{"compound": "InGa4AlAs6", "space_group": "P3m1", "system": "-1.5% uniaxial strain along [0001]", "method": "HSE06@PBE", "calculated min. direct gap [eV]": 0.982}
{"compound": "rocksalt AgCl", "system": "+0.8% biaxial strain in the (111) plane", "method": "WC+SOC", "calculated band gap [eV]": 0.6, "observed": "unstrained AgCl (Fm-3m): band gap 3.2 eV (298 K)"}
{"compound": "Co3GeSnS2", "space_group": "R-3m", "system": "no spin", "method": "DFT (PBEsol)", "average DOS within approximately ±0.4 eV of the Fermi level [states/eV per atom]": 0.578, "total energy with respect to the ferromagnetically initialised solution [meV per Co atom]": 1.07}
{"compound": "CrIn2O6", "space_group": "#162", "system": "-3% uniaxial strain along [0001]", "method": "MACE-MPA-0+D3(BJ) (machine-learned potential)", "lowest optical phonon frequency at Γ (imaginary shown as negative) [cm^-1]": 46.68}
{"compound": "yellow TlI", "method": "rev-vdW-DF2", "arithmetic mean of the Voigt and Reuss shear moduli [GPa]": 7.35, "Hill Young's modulus E_H [GPa]": 19.19, "Poisson's ratio (Voigt–Reuss–Hill average)": 0.305}
{"compound": "KLaCrO4", "space_group": "Cmmm", "system": "spins ferromagnetic", "method": "DFT (PBEsol)", "remark": "doubtful: it includes the strain energy of another functional's geometry", "E_form [eV/atom]": -2.5}
{"compound": "ordered TlCl0.5I0.5", "space_group": "#38", "method": "DFT (LDA)", "E_form [eV/atom]": -0.9}
{"compound": "SnO", "space_group": "#31", "system": "+2% uniaxial strain along [001]", "method": "PBE+D3(BJ)", "electron band mass [m₀]": 0.32}